First-principles data

transition-state theory with Eckart tunneling on r²SCAN-D4//ωB97X-D3(BJ) (ωB97X-V for some structures) predicts that the gas-phase addition WOF4 + H2O → W(OH)2F4 (remark: not checked against measurements; may be far slower at low pressure) has a log₁₀ of the rate coefficient in cm³ molecule⁻¹ s⁻¹ at 100 °C in the high-pressure limit of -19.9, a log₁₀ of the rate coefficient in cm³ molecule⁻¹ s⁻¹ at 200 °C in the high-pressure limit of -18.6, a log₁₀ of the rate coefficient in cm³ molecule⁻¹ s⁻¹ at 300 °C in the high-pressure limit of -17.6 and a log₁₀ of the rate coefficient in cm³ molecule⁻¹ s⁻¹ at 400 °C in the high-pressure limit of -16.9. transition-state theory with Eckart tunneling on PW6B95-D3(BJ)//ωB97X-D3(BJ) predicts that the gas-phase protolysis WOCl4 + (CH3)2NNH2 → WO(CH3N(CH3)NH)Cl3 + HCl (remark: the same calculation in ωB97M-V missed its lab check on rates; overstated, as the saddle lies below the reactants) has a log₁₀ of the rate coefficient in cm³ molecule⁻¹ s⁻¹ at 100 °C in the high-pressure limit of -12.7, a log₁₀ of the rate coefficient in cm³ molecule⁻¹ s⁻¹ at 200 °C in the high-pressure limit of -13.3, a log₁₀ of the rate coefficient in cm³ molecule⁻¹ s⁻¹ at 300 °C in the high-pressure limit of -13.7 and a log₁₀ of the rate coefficient in cm³ molecule⁻¹ s⁻¹ at 400 °C in the high-pressure limit of -13.9. transition-state theory with Eckart tunneling on r²SCAN-D4//ωB97X-D3(BJ) gives the silylation channel of the gas-phase Hf(CH₃O)₄ + Si₂H₆ reaction leading to Hf(CH₃O)₃(SiH₃) + SiH₃OCH₃ (remark: not checked against measurements) a log₁₀ of the rate coefficient in cm³ molecule⁻¹ s⁻¹ at 100 °C in the high-pressure limit of -25.9, a log₁₀ of the rate coefficient in cm³ molecule⁻¹ s⁻¹ at 200 °C in the high-pressure limit of -23.5, a log₁₀ of the rate coefficient in cm³ molecule⁻¹ s⁻¹ at 300 °C in the high-pressure limit of -21.9 and a log₁₀ of the rate coefficient in cm³ molecule⁻¹ s⁻¹ at 400 °C in the high-pressure limit of -20.7. transition-state theory with Eckart tunneling on PW6B95-D3(BJ)//ωB97X-D3(BJ) gives the gas-phase reaction MoCl5 + cyclo[NHSiH2NHSiH2] → Mo(NHSiH2NHSiH2Cl)Cl4 (second reactant: a molecular model of a silazane ring of two Si; surface modeled: silicon nitride) (remark: not checked against measurements; a structure keeps a stray imaginary mode; overstated, as the saddle lies below the reactants) a log₁₀ of the rate coefficient in cm³ molecule⁻¹ s⁻¹ at 100 °C in the high-pressure limit of -9.6, a log₁₀ of the rate coefficient in cm³ molecule⁻¹ s⁻¹ at 200 °C in the high-pressure limit of -10.3, a log₁₀ of the rate coefficient in cm³ molecule⁻¹ s⁻¹ at 300 °C in the high-pressure limit of -11.2 and a log₁₀ of the rate coefficient in cm³ molecule⁻¹ s⁻¹ at 400 °C in the high-pressure limit of -11.9. transition-state theory with Eckart tunneling on PW6B95-D3(BJ)//ωB97X-D3(BJ) gives the gas-phase reaction C6H5NH2 + cyclo[OSiH2OSiH2OSiH2] → C6H5NHSiH2OSiH2OSiH2OH (second reactant: a molecular model of a siloxane ring of three Si; surface modeled: silica) (remark: not checked against measurements) a log₁₀ of the rate coefficient in cm³ molecule⁻¹ s⁻¹ at 100 °C in the high-pressure limit of -32.4, a log₁₀ of the rate coefficient in cm³ molecule⁻¹ s⁻¹ at 200 °C in the high-pressure limit of -28.7, a log₁₀ of the rate coefficient in cm³ molecule⁻¹ s⁻¹ at 300 °C in the high-pressure limit of -26.4 and a log₁₀ of the rate coefficient in cm³ molecule⁻¹ s⁻¹ at 400 °C in the high-pressure limit of -24.7. transition-state theory with Eckart tunneling on PW6B95-D3(BJ)//ωB97X-D3(BJ) gives the homogeneous gas reaction RhCl₃ + CH₃ → RhCl₂ + CH₃Cl (abstraction route) (remark: not checked against measurements; in ωB97M-V at 300 °C it's limited by collisions, so only an upper bound; a ground state's spin is unsure; needs a change of spin, so may be far slower; overstated, as the saddle lies below the reactants) a log_10(k_∞/cm³ molecule⁻¹ s⁻¹) at 100 °C on the doublet surface of -9.2, a log_10(k_∞/cm³ molecule⁻¹ s⁻¹) at 200 °C on the doublet surface of -9.2, a log_10(k_∞/cm³ molecule⁻¹ s⁻¹) at 300 °C on the doublet surface of -9.1 and a log_10(k_∞/cm³ molecule⁻¹ s⁻¹) at 400 °C on the doublet surface of -9.1. transition-state theory with Eckart tunneling on PBE0-D3(BJ)//ωB97X-D3(BJ) gives the gas-phase reaction SiH₂I₂ + HCl → SiHClI₂ + H₂ (remark: the same calculation in ωB97M-V missed its lab check on rates) a log₁₀ of the rate coefficient in cm³ molecule⁻¹ s⁻¹ at 100 °C in the high-pressure limit of -32.3, a log₁₀ of the rate coefficient in cm³ molecule⁻¹ s⁻¹ at 200 °C in the high-pressure limit of -28.2, a log₁₀ of the rate coefficient in cm³ molecule⁻¹ s⁻¹ at 300 °C in the high-pressure limit of -25.5 and a log₁₀ of the rate coefficient in cm³ molecule⁻¹ s⁻¹ at 400 °C in the high-pressure limit of -23.5. transition-state theory with Eckart tunneling on PW6B95-D3(BJ)//ωB97X-D3(BJ) gives the gas-phase silylation Co(tmeda)Cl2 + SiH4 → Co(tmeda)(SiH3)Cl + HCl (tmeda: tetramethylethylenediamine) (remark: not checked against measurements) a log₁₀ of the rate coefficient in cm³ molecule⁻¹ s⁻¹ at 100 °C in the high-pressure limit of -34.5, a log₁₀ of the rate coefficient in cm³ molecule⁻¹ s⁻¹ at 200 °C in the high-pressure limit of -30.0, a log₁₀ of the rate coefficient in cm³ molecule⁻¹ s⁻¹ at 300 °C in the high-pressure limit of -27.0 and a log₁₀ of the rate coefficient in cm³ molecule⁻¹ s⁻¹ at 400 °C in the high-pressure limit of -24.8. transition-state theory with Eckart tunneling on ωB97M-V//ωB97X-D3(BJ) gives the gas-phase reaction WCl5 + C6H5OH → W(OC6H5)Cl4 + HCl (second reactant: a molecular model of a phenolic hydroxyl; surface modeled: an oxidised carbon mask, or a resist) (remark: not checked against measurements; strong spin-orbit coupling is left out) a log₁₀ of the rate coefficient in cm³ molecule⁻¹ s⁻¹ at 100 °C in the high-pressure limit of -16.0, a log₁₀ of the rate coefficient in cm³ molecule⁻¹ s⁻¹ at 200 °C in the high-pressure limit of -15.9, a log₁₀ of the rate coefficient in cm³ molecule⁻¹ s⁻¹ at 300 °C in the high-pressure limit of -15.8 and a log₁₀ of the rate coefficient in cm³ molecule⁻¹ s⁻¹ at 400 °C in the high-pressure limit of -15.7. transition-state theory with Eckart tunneling on PW6B95-D3(BJ)//ωB97X-D3(BJ) gives the homogeneous gas reaction GeCl₄ + SiH₃ → GeCl₃ + SiH₃Cl (abstraction route) a log₁₀ of the rate coefficient in cm³ molecule⁻¹ s⁻¹ at 100 °C in the high-pressure limit of -13.6, a log₁₀ of the rate coefficient in cm³ molecule⁻¹ s⁻¹ at 200 °C in the high-pressure limit of -13.3, a log₁₀ of the rate coefficient in cm³ molecule⁻¹ s⁻¹ at 300 °C in the high-pressure limit of -13.0 and a log₁₀ of the rate coefficient in cm³ molecule⁻¹ s⁻¹ at 400 °C in the high-pressure limit of -12.9. transition-state theory with Eckart tunneling on ωB97M-V//ωB97X-D3(BJ) gives the gas-phase reaction Al(CH3CH(CH3)O)(CH3)2 + SiH(OSiH3)3 → Al(Si(OSiH3)3)(CH3)2 + CH3CH(CH3)OH (second reactant: a molecular model of a hydride; surface modeled: silica) (remark: not checked against measurements; another of the model's groups binds in the highest saddle, which may lie too low) a log₁₀ of the rate coefficient in cm³ molecule⁻¹ s⁻¹ at 100 °C in the high-pressure limit of -32.7, a log₁₀ of the rate coefficient in cm³ molecule⁻¹ s⁻¹ at 200 °C in the high-pressure limit of -29.1, a log₁₀ of the rate coefficient in cm³ molecule⁻¹ s⁻¹ at 300 °C in the high-pressure limit of -26.8 and a log₁₀ of the rate coefficient in cm³ molecule⁻¹ s⁻¹ at 400 °C in the high-pressure limit of -25.2. transition-state theory with Eckart tunneling on r²SCAN-D4//ωB97X-D3(BJ) predicts that the addition MoO₂Cl₂(g) + HCl(g) → MoO(OH)Cl₃(g) (remark: not checked against measurements; part of the path wasn't followed, so the barrier may be higher; may be far slower at low pressure) has a log₁₀ of the rate coefficient in cm³ molecule⁻¹ s⁻¹ at 100 °C in the high-pressure limit of -20.0, a log₁₀ of the rate coefficient in cm³ molecule⁻¹ s⁻¹ at 200 °C in the high-pressure limit of -18.6, a log₁₀ of the rate coefficient in cm³ molecule⁻¹ s⁻¹ at 300 °C in the high-pressure limit of -17.7 and a log₁₀ of the rate coefficient in cm³ molecule⁻¹ s⁻¹ at 400 °C in the high-pressure limit of -17.0. transition-state theory with Eckart tunneling on ωB97M-V//ωB97X-D3(BJ) (ωB97X-V for some structures) gives the gas-phase oxidative addition MoCp(CO)(NO) + H2 → MoH2Cp(CO)(NO) (remark: this method missed its lab check on rates; needs a change of spin, so may be far slower; may be far slower at low pressure; the pair may be trapped as a complex; a path in another spin may be far faster) a log10 of the rate constant in cm³ molecule⁻¹ s⁻¹ (100 °C, quintet path, high-pressure limit) of -33.7, a log10 of the rate constant in cm³ molecule⁻¹ s⁻¹ (200 °C, quintet path, high-pressure limit) of -28.8, a log10 of the rate constant in cm³ molecule⁻¹ s⁻¹ (300 °C, quintet path, high-pressure limit) of -25.6 and a log10 of the rate constant in cm³ molecule⁻¹ s⁻¹ (400 °C, quintet path, high-pressure limit) of -23.3. transition-state theory with Eckart tunneling on r²SCAN-D4//ωB97X-D3(BJ) predicts that the gas-phase reaction SiCl3(CH2CH2CH3) + SiH3OSiOSiH3 → SiCl(OSiH3)2(SiCl2(CH2CH2CH3)) (second reactant: a molecular model of a twofold Si, which is a silylene; surface modeled: silica) (remark: not checked against measurements) has a log₁₀ of the rate coefficient in cm³ molecule⁻¹ s⁻¹ at 100 °C in the high-pressure limit of -21.0, a log₁₀ of the rate coefficient in cm³ molecule⁻¹ s⁻¹ at 200 °C in the high-pressure limit of -19.9, a log₁₀ of the rate coefficient in cm³ molecule⁻¹ s⁻¹ at 300 °C in the high-pressure limit of -19.2 and a log₁₀ of the rate coefficient in cm³ molecule⁻¹ s⁻¹ at 400 °C in the high-pressure limit of -18.7. transition-state theory with Eckart tunneling on ωB97M-V//ωB97X-D3(BJ) gives the gas-phase ligand exchange Si(CH3)3(N(CH3)2) + SiH3N(CH3)2 → Si(CH3)2(N(CH3)2)2 + SiH3CH3 (remark: not checked against measurements) a log₁₀ of the rate coefficient in cm³ molecule⁻¹ s⁻¹ at 100 °C in the high-pressure limit of -46.8, a log₁₀ of the rate coefficient in cm³ molecule⁻¹ s⁻¹ at 200 °C in the high-pressure limit of -40.7, a log₁₀ of the rate coefficient in cm³ molecule⁻¹ s⁻¹ at 300 °C in the high-pressure limit of -36.7 and a log₁₀ of the rate coefficient in cm³ molecule⁻¹ s⁻¹ at 400 °C in the high-pressure limit of -33.8. transition-state theory with Eckart tunneling on CCSD(T)//ωB97X-D3(BJ) gives the gas-phase addition MoOF4 + BH3 → MoH(BH2O)F4 (remark: not checked against measurements; may be far slower at low pressure; its basis overbinds saddles with such heavy atoms, so the barrier is probably too low) a log₁₀ of the rate coefficient in cm³ molecule⁻¹ s⁻¹ at 100 °C in the high-pressure limit of -19.2, a log₁₀ of the rate coefficient in cm³ molecule⁻¹ s⁻¹ at 200 °C in the high-pressure limit of -17.8, a log₁₀ of the rate coefficient in cm³ molecule⁻¹ s⁻¹ at 300 °C in the high-pressure limit of -16.9 and a log₁₀ of the rate coefficient in cm³ molecule⁻¹ s⁻¹ at 400 °C in the high-pressure limit of -16.3. transition-state theory with Eckart tunneling on PBE0-D3(BJ)//ωB97X-D3(BJ) predicts that the gas-phase oxidative addition of SiH₂Cl₂ to Ir(acac) to give Ir(SiH₂Cl)(acac)Cl (acac: acetylacetonate) (remark: the same calculation in ωB97M-V missed its lab check on rates; in ωB97M-V at 300 °C it's limited by collisions, so only an upper bound; overstated, as the saddle lies below the reactants; may be far slower at low pressure) has a log₁₀ of the rate coefficient in cm³ molecule⁻¹ s⁻¹ at 100 °C in the high-pressure limit of -9.6, a log₁₀ of the rate coefficient in cm³ molecule⁻¹ s⁻¹ at 200 °C in the high-pressure limit of -9.5, a log₁₀ of the rate coefficient in cm³ molecule⁻¹ s⁻¹ at 300 °C in the high-pressure limit of -9.5 and a log₁₀ of the rate coefficient in cm³ molecule⁻¹ s⁻¹ at 400 °C in the high-pressure limit of -9.5. transition-state theory with Eckart tunneling on r²SCAN-D4//ωB97X-D3(BJ) gives the addition MoO₂Br₂(g) + HCl(g) → MoO(OH)Br₂Cl(g) (remark: not checked against measurements; part of the path wasn't followed, so the barrier may be higher; may be far slower at low pressure) a log₁₀ of the rate coefficient in cm³ molecule⁻¹ s⁻¹ at 100 °C in the high-pressure limit of -20.0, a log₁₀ of the rate coefficient in cm³ molecule⁻¹ s⁻¹ at 200 °C in the high-pressure limit of -18.6, a log₁₀ of the rate coefficient in cm³ molecule⁻¹ s⁻¹ at 300 °C in the high-pressure limit of -17.7 and a log₁₀ of the rate coefficient in cm³ molecule⁻¹ s⁻¹ at 400 °C in the high-pressure limit of -17.0. transition-state theory with Eckart tunneling on r²SCAN-D4//ωB97X-D3(BJ) predicts that the gas-phase oxidative addition Ru(Me-amd)2(CO) + H2O → RuH(Me-amd)2(OH)(CO) (Me-amd: N,N'-dimethylacetamidinate) (remark: the same calculation in ωB97M-V missed its lab check on rates; part of the path wasn't followed, so the barrier may be higher; may be far slower at low pressure) has a log₁₀ of the rate coefficient in cm³ molecule⁻¹ s⁻¹ at 100 °C in the high-pressure limit of -21.9, a log₁₀ of the rate coefficient in cm³ molecule⁻¹ s⁻¹ at 200 °C in the high-pressure limit of -20.2, a log₁₀ of the rate coefficient in cm³ molecule⁻¹ s⁻¹ at 300 °C in the high-pressure limit of -19.0 and a log₁₀ of the rate coefficient in cm³ molecule⁻¹ s⁻¹ at 400 °C in the high-pressure limit of -18.2. transition-state theory with Eckart tunneling on PBE0-D3(BJ)//ωB97X-D3(BJ) gives the gas-phase reaction Si(OCH3)3(CH2CH2CH3) + HOSiH2OSiH2OH → Si(OCH3)2(CH2CH2CH3)(OSiH2OSiH2OH) + CH3OH (path: proton relay through the neighboring OH; second reactant: a molecular model of a pair of neighbouring silanols; surface modeled: silica) (remark: not checked against measurements; the direct proton transfer may be lower) a log₁₀ of the rate coefficient in cm³ molecule⁻¹ s⁻¹ at 100 °C in the high-pressure limit of -28.1, a log₁₀ of the rate coefficient in cm³ molecule⁻¹ s⁻¹ at 200 °C in the high-pressure limit of -26.2, a log₁₀ of the rate coefficient in cm³ molecule⁻¹ s⁻¹ at 300 °C in the high-pressure limit of -24.9 and a log₁₀ of the rate coefficient in cm³ molecule⁻¹ s⁻¹ at 400 °C in the high-pressure limit of -23.9. transition-state theory with Eckart tunneling on PW6B95-D3(BJ)//ωB97X-D3(BJ) gives the gas-phase oxidative addition Co(CO)3 + N2H4 → Co(NH2)2(CO)3 (remark: the same calculation in ωB97M-V missed its lab check on rates; may be far slower at low pressure) a log₁₀ of the rate coefficient in cm³ molecule⁻¹ s⁻¹ at 100 °C in the high-pressure limit of -25.9, a log₁₀ of the rate coefficient in cm³ molecule⁻¹ s⁻¹ at 200 °C in the high-pressure limit of -24.1, a log₁₀ of the rate coefficient in cm³ molecule⁻¹ s⁻¹ at 300 °C in the high-pressure limit of -22.5 and a log₁₀ of the rate coefficient in cm³ molecule⁻¹ s⁻¹ at 400 °C in the high-pressure limit of -21.3. transition-state theory with Eckart tunneling on ωB97M-V//ωB97X-D3(BJ) gives the gas-phase reaction RuO4 + SiCl(OSiH3)3 → RuO3(OSi(OSiH3)3)Cl (second reactant: a molecular model of a chloride; surface modeled: silica) (remark: not checked against measurements) a log₁₀ of the rate coefficient in cm³ molecule⁻¹ s⁻¹ at 100 °C in the high-pressure limit of -34.9, a log₁₀ of the rate coefficient in cm³ molecule⁻¹ s⁻¹ at 200 °C in the high-pressure limit of -30.9, a log₁₀ of the rate coefficient in cm³ molecule⁻¹ s⁻¹ at 300 °C in the high-pressure limit of -28.2 and a log₁₀ of the rate coefficient in cm³ molecule⁻¹ s⁻¹ at 400 °C in the high-pressure limit of -26.3. transition-state theory with Eckart tunneling on PW6B95-D3(BJ)//ωB97X-D3(BJ) predicts that the gas-phase reaction TaI₅ + N₂H₄ → Ta(NH₂NH)I₄ + HI (remark: the same calculation in ωB97M-V missed its lab check on rates; overstated, as the saddle lies below the reactants) has a log₁₀ of the rate coefficient in cm³ molecule⁻¹ s⁻¹ at 100 °C in the high-pressure limit of -10.3, a log₁₀ of the rate coefficient in cm³ molecule⁻¹ s⁻¹ at 200 °C in the high-pressure limit of -11.5, a log₁₀ of the rate coefficient in cm³ molecule⁻¹ s⁻¹ at 300 °C in the high-pressure limit of -12.2 and a log₁₀ of the rate coefficient in cm³ molecule⁻¹ s⁻¹ at 400 °C in the high-pressure limit of -12.7. transition-state theory with Eckart tunneling on r²SCAN-D4//ωB97X-D3(BJ) predicts that the homogeneous gas reaction ZrF₄ + CH₃ → ZrF₃ + CH₃F (abstraction route) (remark: not checked against measurements) has a log₁₀ of the rate coefficient in cm³ molecule⁻¹ s⁻¹ at 100 °C in the high-pressure limit of -37.7, a log₁₀ of the rate coefficient in cm³ molecule⁻¹ s⁻¹ at 200 °C in the high-pressure limit of -32.1, a log₁₀ of the rate coefficient in cm³ molecule⁻¹ s⁻¹ at 300 °C in the high-pressure limit of -28.5 and a log₁₀ of the rate coefficient in cm³ molecule⁻¹ s⁻¹ at 400 °C in the high-pressure limit of -26.0.